DFT results

[r2SCAN ΔSCF on r2SCAN+rVV10 geometries] hydroxylated anatase TiO₂(001) surface (4.7 terminal OH/nm²), surface O atom (bonded to 2 H and Ti; donating 2 H bonds to O; 0.3 Å above the adsorbate-free surface's top heavy atom) beside reacted HF (split into F (on Ti) and H (on O)), surface coverage 0.78 nm⁻² (remark: its lab check passed, but had no case like this; the real surface's full reconstruction is left out; other products may be lower): O 1s BE (vs. E_vac of the adsorbate-free surface, one-point calibration to experiment) = 539.02 eV, O 1s binding energy shift relative to the substrate peak = 3.37 eV, ΔBE_initial(O 1s) vs. substrate peak = 1.04 eV, final-state term of ΔEB(O 1s) relative to the substrate peak = 2.33 eV